{"formula": "(010) SrVO3 surface", "sg": "P21/m, #11", "case": "7.9 Å thick film", "xc": "PBEsol+U", "remark": "doubtful: it includes the strain energy of another functional's geometry", "surface energy [J/m2]": 0.71}
{"formula": "(10-10) HfNiAl surface", "sg": "P-62m, #189", "case": "5.9 Å thick film", "xc": "PBEsol", "surface energy [J/m2]": 2.46}
{"formula": "(100) HfWSi surface", "sg": "Pnma, #62", "case": "13.8 Å thick film", "xc": "r2SCAN", "surface energy [J/m2]": 3.34}
{"formula": "(100) InAl4Sb5 surface", "sg": "I-4, #82", "case": "9.8 Å thick film", "xc": "HSE06", "remark": "doubtful: it includes the strain energy of another functional's geometry", "surface energy [J/m2]": 0.92}
{"formula": "(110) La8Zn surface", "sg": "I4/mmm, #139", "case": "15.1 Å thick film", "xc": "vdW-DF", "remark": "doubtful: it includes the strain energy of another functional's geometry", "surface energy [J/m2]": 1.02}
{"formula": "(100) BaMgSnAs2 surface", "sg": "Cmc21, #36", "case": "4.5 Å thick film", "xc": "PBEsol", "surface energy [J/m2]": 0.52}
{"formula": "(001) UPt surface", "sg": "Cmcm, #63", "case": "9.9 Å thick film", "xc": "LDA", "surface energy [J/m2]": 1.85}
{"formula": "(100) ScZrTiAl surface", "sg": "P4/nmm, #129", "case": "8.3 Å thick film", "xc": "r2SCAN", "surface energy [J/m2]": 1.62}
{"formula": "(11-20) Sc2HfIr2 surface", "sg": "P-3m1, #164", "case": "6.7 Å thick film", "xc": "PET-OMAD-S (machine-learned potential)", "surface energy [J/m2]": 1.75}
{"formula": "(100) Y5P4S surface", "sg": "I4/m, #87", "case": "8.8 Å thick film", "xc": "HSE06", "remark": "doubtful: it includes the strain energy of another functional's geometry", "surface energy [J/m2]": 1.09}
{"formula": "(100) Au2ZnAl2 surface", "sg": "Pmmn, #59", "case": "10.7 Å thick film", "xc": "LDA", "remark": "doubtful: it includes the strain energy of another functional's geometry", "surface energy [J/m2]": 1.21}
{"formula": "(100) Ca2CrN3 surface", "sg": "P-1, #2", "case": "9.4 Å thick film", "xc": "r2SCAN", "surface energy [J/m2]": 1.17}
{"formula": "(110) In3Te surface", "sg": "P4/mmm, #123", "case": "11.1 Å thick film", "xc": "HSE06", "remark": "doubtful: it includes the strain energy of another functional's geometry", "surface energy [J/m2]": 0.26}
{"formula": "(100) MgCd4S3Te2 surface", "sg": "I-4m2, #119", "case": "8.6 Å thick film", "xc": "HSE06", "surface energy [J/m2]": 0.32}
{"formula": "(11-20) gallium antimonide surface", "sg": "R-3m, #166", "case": "8.7 Å thick film", "xc": "PBEsol", "surface energy [J/m2]": 0.58}
{"formula": "Nb2WSi2", "sg": "P4/mbm", "case": "(100) surface, 13.1 Å film", "xc": "HSE12s", "remark": "doubtful: it includes the strain energy of another functional's geometry", "surface energy [J/m2]": 2.68}
{"formula": "BaSrMgAs2", "sg": "Cmc21", "case": "(110) surface, 13.1 Å film", "xc": "HSE06", "surface energy [J/m2]": 0.87}
{"formula": "(110) CoPt5Cu4 surface", "sg": "P4/mmm, #123", "case": "7.7 Å thick film", "xc": "MACE-MPA-0 (machine-learned potential)", "surface energy [J/m2]": 1.78}
{"formula": "In4GeS3", "sg": "I4/mmm", "case": "(100) surface, 5.6 Å film", "xc": "r2SCAN", "surface energy [J/m2]": 0.30}
{"formula": "Sr4SbBr5", "sg": "C2/m", "case": "(010) surface, 6.9 Å film", "xc": "r2SCAN", "surface energy [J/m2]": 0.45}
{"formula": "(100) IrNi surface", "sg": "I41/amd, #141", "case": "7.3 Å thick film", "xc": "PBEsol", "surface energy [J/m2]": 3.00}
{"formula": "(11-20) HfPt2O6 surface", "sg": "P-31m, #162", "case": "10.4 Å thick film", "xc": "PBEsol", "surface energy [J/m2]": 1.90}
{"formula": "(100) Pt4Ag5 surface", "sg": "I4/mmm, #139", "case": "8.5 Å thick film", "xc": "HSE06", "remark": "doubtful: it includes the strain energy of another functional's geometry", "surface energy [J/m2]": 1.26}
{"formula": "Ba2Pt2Al", "sg": "R-3m", "case": "(10-11) surface, 15.0 Å film", "xc": "r2SCAN+D3(BJ)", "remark": "doubtful: the cells may differ in a second way, such as a distortion that only some of them made, so their differences needn't come from the stated change", "surface energy [J/m2]": 0.94}